Calculated properties

## hexagonal YZrB4 (space group P6/mmm, #191), superlattice with 2/2 periodicity
HSE12s results
average DOS within approximately ±0.4 eV of the Fermi level: 0.177 states/eV per atom

## Pt5Se6Te4 (space group P3m1), at 1 GPa
optB88-vdW results
average DOS within approximately ±0.4 eV of the Fermi level: 0.330 states/eV per atom

## tetragonal Sc3Ru2Au (space group P4/mmm, #123)
rVV10 results
average DOS within approximately ±0.4 eV of the Fermi level: 0.444 states/eV per atom

## orthorhombic YNi2SiAs (space group Fmm2, #42)
DFT-r2SCAN results
average DOS within approximately ±0.4 eV of the Fermi level: 0.490 states/eV per atom
highest phonon frequency at q = 0 for the cell used in the calculation: 369.6 1/cm

## orthorhombic CrAu2 (space group Fmmm, #69)
DFT-HSE06 results
average DOS within approximately ±0.4 eV of the Fermi level: 0.247 states/eV per atom
largest local spin magnetic moment μ_spin: 4.004 μB

## B2 PdCu (space group Pm-3m, #221)
DFT (LDA) results
average DOS within approximately ±0.4 eV of the Fermi level: 1.144 states/eV per atom

## tetragonal LaZrBi (space group P4/nmm, #129)
GAM results
average DOS within approximately ±0.4 eV of the Fermi level: 1.252 states/eV per atom

## trigonal ZrNb2ReS8 (space group P3m1, #156), (0001)-plane biaxial strain: -1.6%
DFT (LDA) results
average DOS within approximately ±0.4 eV of the Fermi level: 0.622 states/eV per atom
largest local spin magnetic moment μ_spin: 0.000 μB

## tetragonal MnZnCo2Se4 (space group P-42m, #111)
PBEsol+SOC results
remark: doubtful: the cells may be in different spin or electronic states, so their differences needn't come from the stated change
average DOS within approximately ±0.4 eV of the Fermi level: 1.181 states/eV per atom
largest local spin magnetic moment μ_spin: 3.468 μB

## tetragonal ordered CdSe0.8Te0.2 (space group I4/m, #87)
WC results
average DOS within approximately ±0.4 eV of the Fermi level: 0.366 states/eV per atom

## hexagonal TiAg2 (space group P6/mmm, #191)
SCAN results
average DOS within approximately ±0.4 eV of the Fermi level: 0.753 states/eV per atom

## trigonal Mo2CuAl9 (space group P312, #149)
DFT-PBEsol results
average DOS within approximately ±0.4 eV of the Fermi level: 0.482 states/eV per atom
isotropic shear modulus μ (Hill approximation): 38.57 GPa
Hill-averaged Young's modulus: 105.2 GPa
C11: 154.7 GPa
C12: 128.9 GPa
C13: 88.21 GPa

## monoclinic BaPtZnIn (space group Cm, #8)
DFT (LDA) results
average DOS within approximately ±0.4 eV of the Fermi level: 0.586 states/eV per atom

## monoclinic FeC2N2Se2 (space group C2/m, #12)
PBEsol+SOC results
remark: not the ground state
average DOS within approximately ±0.4 eV of the Fermi level: 0.495 states/eV per atom
largest local spin magnetic moment μ_spin: 3.371 μB
maximum absolute site-resolved orbital moment m_orb: 0.086 μB

## orthorhombic ordered Ba2Sb0.5As0.5 (space group Cmcm, #63)
r2SCAN+SOC results
average DOS within approximately ±0.4 eV of the Fermi level: 0.559 states/eV per atom
E_mix (ref. Ba2As and Ba2Sb, both I4/mmm): 13.50 meV per atom

## AlNi3Pt4 (space group I4/mmm)
HSEsol results
average DOS within approximately ±0.4 eV of the Fermi level: 0.315 states/eV per atom
electron spin polarization in an energy window around E_F: -36.29 %
highest phonon frequency at q = 0 for the cell used in the calculation: 289.0 1/cm
largest local spin magnetic moment μ_spin: 1.244 μB

## In2Ga2PSbN2 (space group Pm)
DFT-r2SCAN results
average DOS within approximately ±0.4 eV of the Fermi level: 0.101 states/eV per atom
highest phonon frequency at q = 0 for the cell used in the calculation: 534.1 1/cm

## Cu3Au-type Ni3In
HSEsol results
average DOS within approximately ±0.4 eV of the Fermi level: 0.297 states/eV per atom
electron spin polarization in an energy window around E_F: -14.78 %
largest local spin magnetic moment μ_spin: 0.570 μB

## monoclinic ordered ZrS0.5Te1.5 (space group Cm, #8)
DFT (LDA) results
average DOS within approximately ±0.4 eV of the Fermi level: 0.267 states/eV per atom

## orthorhombic Hf6Nb2MoIn3 (space group Cmmm, #65)
DFT-HSE06 results
average DOS within approximately ±0.4 eV of the Fermi level: 0.567 states/eV per atom

## tetragonal NbWRu6Si4 (space group I4/mmm, #139), P = 2 GPa
optPBE-vdW results
average DOS within approximately ±0.4 eV of the Fermi level: 0.526 states/eV per atom

## orthorhombic Ta5W (space group Cmmm, #65)
DFT-PBEsol results
average DOS within approximately ±0.4 eV of the Fermi level: 1.107 states/eV per atom

## orthorhombic ScHfRu2 (space group Immm, #71)
vdW-DF2 results
average DOS within approximately ±0.4 eV of the Fermi level: 0.573 states/eV per atom

## tetragonal ordered YTe0.5Se1.5 (space group P-4m2, #115)
optPBE-vdW results
average DOS within approximately ±0.4 eV of the Fermi level: 0.179 states/eV per atom
E_mix (ref. YTe2 and YSe2, both P4/nmm): 13.27 meV per atom

## tetragonal MoPt4 (space group I4/m, #87)
DFT-HSE06 results
average DOS within approximately ±0.4 eV of the Fermi level: 0.656 states/eV per atom

## orthorhombic HfNiCuAl (space group Imm2, #44)
DFT-r2SCAN results
average DOS within approximately ±0.4 eV of the Fermi level: 0.430 states/eV per atom
highest phonon frequency at q = 0 for the cell used in the calculation: 295.1 1/cm

## orthorhombic ScNi4Al (space group Cmmm, #65)
WC results
average DOS within approximately ±0.4 eV of the Fermi level: 0.692 states/eV per atom

## NbVAu2 (space group P4/mmm)
vdW-DF-C09 results
average DOS within approximately ±0.4 eV of the Fermi level: 1.034 states/eV per atom
highest phonon frequency at q = 0 for the cell used in the calculation: 224.8 1/cm

## Mo3SnS7Te (space group P3m1)
LDA (VWN) results
average DOS within approximately ±0.4 eV of the Fermi level: 0.103 states/eV per atom

## hexagonal TaSnSe2 (space group P-6m2, #187)
N12 results
average DOS within approximately ±0.4 eV of the Fermi level: 0.415 states/eV per atom

## tetragonal CoSi2 (cobalt disilicide) (space group I4/mcm, #140)
SG4 results
average DOS within approximately ±0.4 eV of the Fermi level: 0.357 states/eV per atom
highest phonon frequency at q = 0 for the cell used in the calculation: 441.4 1/cm

## TiNi3 (space group Fmmm)
DFT-PBEsol results
average DOS within approximately ±0.4 eV of the Fermi level: 0.965 states/eV per atom